Relaxed structures from a DFT study of Si on C's site near the interface of nitrided SiO2 on the polar faces of 4H-SiC

They can include metastable forms and reference structures, such as a clean host or a free molecule. Learned potentials proposed many of the starting structures, and made any amorphous part.

A periodic cell (C165H6N26O124Si245, charge +1, net moment 1 μB), relaxed in HSE06:
566
Lattice="10.6704 11.089 0 -11.524 11.089 0 -0.4669 -0.38 26.8402" pbc="T T T"
C 7.559 11.795 0.548
C -3.53 11.793 0.556
C 3.291 7.301 0.699
C 0.208 7.952 0.687
C -9.49 13.158 0.715
C 1.605 13.155 0.728
C 2.865 18.383 0.697
C -0.22 19.038 0.687
C -0.967 2.946 0.805
C -4.757 6.52 0.76
C -1.392 14.033 0.816
C -5.184 17.614 0.759
C 1.22 5.073 0.867
N -2.719 8.79 0.906
N 8.373 8.793 0.903
N -5.683 9.567 0.879
N 5.407 9.573 0.89
N -0.55 10.976 0.917
N 10.546 10.976 0.91
N -6.511 12.472 0.935
N 4.58 12.471 0.946
C 0.79 16.153 0.883
N -1.847 5.829 1.025
N -8.643 10.255 0.955
N 2.452 10.256 0.962
N -4.424 14.703 0.99
N 6.669 14.701 0.99
N -7.324 15.387 0.98
N 3.768 15.378 0.996
N -2.273 16.919 1.029
Si -6.066 7.857 1.295
Si 5.029 7.862 1.297
Si 1.994 8.557 1.341
Si -1.047 9.293 1.307
Si -3.988 10.011 1.266
Si 7.103 10.014 1.267
Si -1.791 12.228 1.322
Si 9.297 12.229 1.304
Si 1.57 19.641 1.333
Si -1.479 20.381 1.298
Si 0.769 3.347 1.415
Si -2.322 4.142 1.441
Si 2.95 5.528 1.431
Si -3.049 7.082 1.415
Si -6.947 10.76 1.361
Si 4.139 10.764 1.38
Si -9.944 11.42 1.356
Si 1.152 11.419 1.374
Si -4.835 12.996 1.359
Si 6.254 12.996 1.362
Si -7.756 13.691 1.355
Si 3.333 13.683 1.379
Si 0.34 14.426 1.439
Si -2.744 15.23 1.447
Si -5.676 15.876 1.444
Si 2.521 16.61 1.44
Si -3.476 18.171 1.415
Si -0.159 6.259 1.473
Si 5.416 15.871 1.45
Si -0.585 17.343 1.48
C -6.102 7.778 3.21
C 4.995 7.78 3.211
C 1.994 8.503 3.238
C -0.968 9.244 3.218
C -3.963 10.033 3.195
C 7.128 10.035 3.197
C -6.941 10.732 3.243
C -1.838 12.228 3.225
C 9.244 12.227 3.203
C -7.801 13.699 3.247
C 1.572 19.587 3.23
C -1.403 20.332 3.211
C 0.749 3.355 3.279
C -2.267 4.094 3.308
C 2.885 5.573 3.3
C -0.119 6.298 3.325
C -3.118 7.062 3.289
C 4.142 10.738 3.265
C -9.943 11.479 3.259
C 1.153 11.473 3.262
C -4.808 12.95 3.25
C 6.28 12.95 3.253
C 3.285 13.685 3.272
C 0.32 14.428 3.305
C -2.689 15.182 3.312
C -5.663 15.927 3.31
C 5.429 15.923 3.315
C 2.457 16.658 3.308
C -0.545 17.383 3.332
C -3.544 18.153 3.29
Si 0.275 1.636 3.835
Si 8.835 10.493 3.846
Si -8.201 11.976 3.845
Si 0.292 20.816 3.843
Si 2.457 3.84 3.902
Si -0.553 4.575 3.918
Si -3.542 5.335 3.928
Si 4.586 6.071 3.909
Si 1.592 6.795 3.911
Si -1.408 7.547 3.909
Si -4.396 8.303 3.867
Si 6.699 8.304 3.868
Si -7.383 9.01 3.865
Si 3.71 9.011 3.871
Si 0.724 9.744 3.879
Si -2.255 10.492 3.851
Si -5.238 11.234 3.881
Si 5.848 11.235 3.887
Si 2.86 11.963 3.901
Si -0.125 12.699 3.893
Si -3.112 13.447 3.896
Si 7.973 13.45 3.892
Si -6.086 14.189 3.895
Si 4.997 14.184 3.905
Si 2.027 14.922 3.921
Si -0.974 15.655 3.931
Si -3.963 16.424 3.926
Si 4.157 17.157 3.914
Si 1.166 17.878 3.917
Si -1.835 18.631 3.912
C 0.26 1.653 5.718
C -8.18 11.986 5.729
C 2.449 3.842 5.792
C -0.555 4.585 5.799
C -3.542 5.33 5.808
C 4.583 6.068 5.797
C 1.587 6.796 5.801
C -1.412 7.546 5.794
C -4.401 8.287 5.776
C 6.695 8.287 5.777
C -7.383 9.009 5.779
C 3.711 9.007 5.779
C 0.729 9.74 5.776
C -2.256 10.485 5.756
C 8.833 10.485 5.758
C -5.239 11.229 5.785
C 5.846 11.23 5.788
C 2.862 11.965 5.793
C -0.125 12.7 5.784
C -3.108 13.444 5.789
C 7.975 13.446 5.786
C -6.078 14.193 5.785
C 5 14.188 5.793
C 2.019 14.926 5.802
C -0.973 15.664 5.81
C -3.961 16.419 5.805
C 4.153 17.157 5.801
C 1.163 17.885 5.808
C -1.835 18.633 5.8
C 0.296 20.812 5.752
Si -9.932 11.514 6.093
Si 0.73 3.361 6.383
Si -2.269 4.089 6.404
Si 2.878 5.574 6.41
Si -0.132 6.319 6.404
Si -3.118 7.054 6.419
Si -6.097 7.784 6.422
Si 4.994 7.789 6.419
Si 2.009 8.519 6.422
Si -0.976 9.264 6.41
Si -3.956 10 6.406
Si 7.121 10.001 6.411
Si -6.939 10.725 6.41
Si 4.138 10.731 6.415
Si 1.154 11.462 6.399
Si -1.831 12.202 6.394
Si 9.244 12.203 6.389
Si -4.81 12.952 6.416
Si 6.268 12.954 6.417
Si -7.779 13.711 6.386
Si 3.297 13.69 6.413
Si 0.309 14.427 6.411
Si -2.687 15.177 6.408
Si -5.663 15.922 6.417
Si 5.423 15.915 6.423
Si 2.451 16.649 6.418
Si -0.554 17.398 6.416
Si -3.547 18.142 6.42
Si 1.594 19.601 6.429
Si -1.419 20.352 6.416
C 0.709 3.401 8.276
C -2.277 4.093 8.279
C -5.252 4.82 8.312
C 2.88 5.57 8.293
C -0.144 6.335 8.282
C -3.113 7.046 8.312
C -6.095 7.77 8.316
C 4.991 7.777 8.312
C 2.007 8.514 8.321
C -0.97 9.267 8.304
C -3.934 9.989 8.3
C 7.113 9.992 8.308
C -6.874 10.706 8.317
C 4.133 10.725 8.312
Si -9.95 11.411 8.286
C 1.156 11.454 8.279
C -1.83 12.196 8.273
C 9.175 12.213 8.275
C -4.809 12.952 8.308
C 6.242 12.96 8.306
C -7.729 13.739 8.277
C 3.296 13.687 8.291
C 0.307 14.425 8.293
C -2.694 15.178 8.28
C -5.656 15.923 8.306
C 2.457 16.623 8.296
C -0.56 17.398 8.294
C -3.556 18.118 8.313
C 1.601 19.534 8.334
C -1.456 20.3 8.316
Si 2.111 2.374 8.929
Si -1.029 2.84 8.872
Si -3.977 3.593 8.936
Si 1.152 5.152 8.885
Si -1.833 5.809 8.931
Si -4.819 6.539 8.946
Si 8.374 8.738 8.948
Si -2.665 8.769 8.94
Si -5.616 9.478 8.95
Si 5.408 9.493 8.949
Si -0.541 10.987 8.934
Si -3.525 11.716 8.934
Si 7.496 11.73 8.937
Si -6.504 12.448 8.95
Si 4.549 12.454 8.941
Si 1.602 13.166 8.887
Si -1.43 13.926 8.865
Si -4.384 14.682 8.937
Si -7.341 15.459 8.947
Si 0.737 16.179 8.893
Si -2.257 16.89 8.936
Si -5.252 17.637 8.947
Si -7.791 7.227 8.965
Si 3.289 7.289 8.956
Si 0.293 8.037 8.95
Si 2.426 10.237 8.954
Si 10.287 10.923 9.048
Si 3.719 15.399 8.951
Si -0.137 19.102 8.974
Si -8.462 10.058 9.076
C -1.025 2.824 10.719
C 1.161 5.107 10.743
C 1.616 13.152 10.746
C -1.44 13.921 10.713
C -3.964 3.592 10.83
C -1.825 5.796 10.832
C -4.819 6.537 10.84
C -2.676 8.774 10.832
C 5.406 9.478 10.848
C -0.535 10.99 10.838
C -3.533 11.718 10.83
C 7.544 11.719 10.836
C -6.529 12.442 10.842
C 4.557 12.45 10.834
C -9.48 13.158 10.755
C -4.385 14.682 10.83
C 0.739 16.194 10.753
C -2.253 16.886 10.837
C -5.253 17.627 10.841
C -3.123 19.857 10.842
C -0.163 -0.117 10.915
C -7.811 7.252 10.872
C 3.277 7.265 10.86
C 0.28 8.016 10.857
C -5.669 9.474 10.852
C -8.636 10.186 10.945
C 2.42 10.225 10.864
C -7.376 15.413 10.853
C 3.72 15.408 10.858
C -0.148 19.106 10.881
Si 0.7 3.345 11.143
Si 0.304 14.419 11.143
Si -2.243 4.063 11.439
Si -3.106 7.045 11.435
Si -1.812 12.23 11.436
Si -4.816 12.957 11.445
Si 6.259 12.961 11.446
Si -2.657 15.148 11.44
Si -3.54 18.125 11.445
Si -1.421 1.144 11.476
Si -5.235 4.817 11.482
Si 2.843 5.538 11.491
Si -0.126 6.28 11.489
Si -6.105 7.741 11.501
Si 4.982 7.746 11.496
Si -9.107 8.459 11.529
Si 1.983 8.493 11.486
Si -0.977 9.28 11.476
Si -3.966 9.995 11.46
Si 7.107 9.993 11.461
Si -6.927 10.712 11.504
Si 4.134 10.722 11.463
Si -9.943 11.452 11.505
Si 1.161 11.481 11.503
Si -7.796 13.685 11.477
Si 3.272 13.683 11.464
Si -5.654 15.906 11.484
Si 2.418 16.614 11.499
Si -0.549 17.356 11.499
Si -1.428 20.343 11.519
C 0.743 3.311 12.863
C 0.306 14.412 12.866
C -3.097 7.055 13.297
C -3.982 10.005 13.344
C 7.103 10.005 13.345
C -1.795 12.255 13.332
C -4.837 12.967 13.312
C 6.251 12.972 13.312
C -3.528 18.139 13.307
C -1.382 1.172 13.36
C -2.195 4.045 13.354
C -5.192 4.827 13.394
C 2.823 5.494 13.423
C -0.127 6.245 13.436
C -6.127 7.714 13.42
C 4.965 7.714 13.414
C -9.131 8.463 13.4
C 1.966 8.478 13.367
C -0.983 9.309 13.382
C -6.947 10.703 13.379
C 4.133 10.707 13.351
C -7.833 13.694 13.373
C 3.257 13.696 13.369
C -2.621 15.132 13.354
C -5.618 15.914 13.394
C 2.396 16.58 13.434
C -1.421 20.387 13.414
C -9.932 11.494 13.49
C 1.163 11.5 13.487
C -0.557 17.33 13.451
Si 0.356 1.83 13.894
Si -2.702 2.36 13.939
Si 2.214 3.731 13.881
Si -0.375 4.379 13.889
Si -3.433 5.33 13.921
Si -7.411 8.97 13.947
Si 3.681 8.977 13.926
Si -2.29 10.551 13.947
Si 5.821 11.248 13.949
Si -0.069 12.923 13.889
Si -3.113 13.441 13.925
Si 1.781 14.815 13.885
Si -0.801 15.461 13.898
Si -3.858 16.412 13.928
Si -1.419 7.58 13.954
Si -4.394 8.259 13.971
Si 6.695 8.257 13.972
Si 8.792 10.548 13.962
Si -5.258 11.246 13.96
Si -8.185 11.969 14.012
Si 2.904 11.973 14.004
Si -6.095 14.211 13.996
Si 4.988 14.214 13.993
Si -1.851 18.656 13.975
Si -6.546 5.954 14.059
Si 4.551 5.955 14.055
Si 1.566 6.729 14.081
Si -10.383 9.726 14.083
Si 0.719 9.738 14.065
Si 1.137 17.804 14.103
C 0.736 3.295 15.17
C 0.305 14.378 15.18
O -3.133 5.454 15.53
H -4.379 8.254 15.451
H 6.706 8.254 15.452
O 3.483 8.936 15.546
O -3.561 16.531 15.538
O -2.725 2.197 15.574
O -7.612 8.928 15.566
O -2.543 10.741 15.578
O 8.533 10.741 15.589
O -7.88 12.06 15.632
O 3.206 12.058 15.625
O -3.128 13.279 15.562
O 4.544 5.665 15.691
N -1.59 7.777 15.664
N -5.215 11.504 15.696
N 5.862 11.503 15.688
O 4.123 16.762 15.696
N -2.021 18.852 15.683
N 0.738 9.423 15.807
N -6.147 14.191 15.752
N 4.938 14.194 15.751
N 0.307 20.505 15.824
N 1.633 6.792 15.855
N 1.203 17.871 15.876
Si -3.593 11.847 16.197
Si 7.479 11.848 16.198
H 0.714 3.273 16.257
Si -8.97 8.425 16.3
Si 2.129 8.434 16.285
Si -6.462 12.555 16.296
Si 4.618 12.557 16.292
H 0.288 14.348 16.267
Si -2.101 6.32 16.426
Si -2.533 17.394 16.442
O -0.729 5.444 16.681
Si -0.615 8.776 16.693
Si -6.513 15.582 16.737
Si 4.586 15.584 16.737
O -1.162 16.522 16.706
Si -1.047 19.852 16.709
Si 0.613 6.256 17.174
Si 0.182 17.335 17.192
O -4.968 5.177 17.704
O -2.865 6.763 17.747
O 0.031 7.681 17.712
O -5.406 16.266 17.711
O -0.398 18.762 17.73
O -8.521 8.428 17.826
O 2.582 8.43 17.81
O -1.308 9.697 17.823
O -3.599 11.963 17.773
O 7.471 11.962 17.773
O -7.603 15.014 17.834
O 3.498 15.023 17.841
O -3.301 17.844 17.757
O -1.749 20.775 17.831
O -6.616 12.607 17.908
O 4.467 12.608 17.905
Si -4.213 6.346 18.521
Si -4.648 17.431 18.533
O 1.155 5.657 18.601
O 0.729 16.738 18.618
O -5.124 7.674 18.689
O 5.965 7.669 18.702
O 0.289 0.647 18.819
O -0.154 11.752 18.834
Si -7.527 13.672 18.756
Si 3.564 13.677 18.756
O -9.006 13.068 18.959
O 2.082 13.079 18.957
Si -1.081 10.473 19.218
Si -1.508 21.562 19.218
Si 2.461 8.858 19.347
O -5.072 10.337 19.303
O 6.032 10.332 19.319
Si -3.9 11.462 19.27
Si 7.192 11.467 19.275
Si -8.63 8.85 19.365
O -9.021 10.417 19.395
O 2.063 10.423 19.364
Si -9.8 11.825 19.571
Si 1.291 11.833 19.566
Si -5.558 8.836 19.732
Si 5.531 8.835 19.741
O -2.528 10.814 19.773
O 8.578 10.846 19.774
O -3.652 5.806 19.927
O -4.084 16.889 19.937
Si 0.682 6.377 20.02
O -7.146 8.763 19.98
O 3.941 8.777 19.974
Si 0.255 17.46 20.034
O -0.953 6.202 20.117
O 1.425 7.838 20.074
O -4.104 12.803 20.141
O 6.98 12.81 20.14
O -1.381 17.294 20.126
O 1.003 18.92 20.094
O -6.904 13.88 20.221
O 4.187 13.88 20.222
O -0.374 9.825 20.563
O -0.805 20.912 20.564
Si -2.29 5.507 20.748
Si -2.717 16.594 20.754
O -2.176 3.879 20.853
O -2.597 14.967 20.855
O -4.872 8.465 21.137
O 6.203 8.458 21.151
O -10.115 11.966 21.166
O 0.998 11.961 21.166
Si -3.185 2.701 21.335
Si -3.605 13.788 21.336
O 1.194 5.672 21.391
O 0.762 16.746 21.401
Si -6.396 13.701 21.741
Si 4.696 13.701 21.741
Si -10.891 10.69 21.829
Si 0.212 10.69 21.829
O -4.976 14.468 21.887
O 6.115 14.469 21.891
O -2.526 6.113 22.218
O -3.481 10.419 22.163
O 7.612 10.412 22.156
O -6.087 12.165 22.171
O 5.006 12.164 22.167
O -2.952 17.199 22.224
O -2.459 1.832 22.496
Si -4.48 9.207 22.497
Si 6.611 9.205 22.505
O -2.882 12.925 22.503
O -0.573 0.059 22.776
O -9.835 9.931 22.797
O 1.259 9.927 22.803
O -0.993 11.156 22.771
O -7.531 14.215 22.751
O 3.562 14.212 22.755
Si 1.296 5.785 22.994
Si -2.549 11.421 23.004
Si 8.541 11.417 22.998
Si 0.867 16.865 23.003
O -5.764 9.815 23.257
O 5.334 9.82 23.27
O -3.752 8.151 23.431
O 7.345 8.151 23.436
O 1.841 4.375 23.527
Si -3.362 6.602 23.487
O 2.342 6.923 23.455
Si -6.232 11.325 23.544
Si 4.858 11.33 23.544
O 1.412 15.458 23.543
Si -3.789 17.69 23.491
O 1.913 18.005 23.456
O -4.693 5.703 23.684
O -0.088 6.12 23.747
O -5.122 16.792 23.684
O -0.518 17.202 23.753
O -7.79 11.301 23.888
O 3.3 11.306 23.883
Si 3.19 3.67 24.029
Si 2.764 14.753 24.038
Si -9.061 10.363 24.158
Si 2.034 10.365 24.162
O -2.896 11.105 24.571
O 8.187 11.106 24.565
O -6.513 7.319 24.687
O 4.585 7.323 24.686
O 4.197 4.689 24.777
Si -5.803 5.867 24.834
Si 5.292 5.87 24.833
O -2.453 6.541 24.802
Si -8.108 7.525 24.793
Si 2.99 7.531 24.793
O -5.375 11.952 24.789
O 5.711 11.967 24.787
O 3.775 15.773 24.781
O -2.881 17.627 24.808
O -8.545 9.054 24.929
O 2.557 9.06 24.932
Si -0.969 6.056 25.101
O -10.01 11.233 25.128
O 1.087 11.233 25.135
O -8.875 13.637 25.063
O 2.227 13.633 25.076
Si -1.398 17.139 25.106
O -0.049 2.174 25.22
O -0.471 13.263 25.23
O -2.821 2.368 25.358
O -3.244 13.453 25.366
O -1.119 4.478 25.481
Si -3.913 11.953 25.517
Si 7.173 11.96 25.511
O -1.547 15.564 25.49
Si 1.429 1.665 25.675
Si 1.006 12.752 25.689
Si -1.362 2.919 25.826
Si -1.784 14.004 25.838
O 2.545 6.723 26.137
O -0.296 7.146 26.136
O 2.119 17.804 26.137
O -0.722 18.23 26.139
O -4.989 5.878 26.223
O -5.418 16.97 26.222
H 0.795 4.712 26.618
H 0.362 15.778 26.634
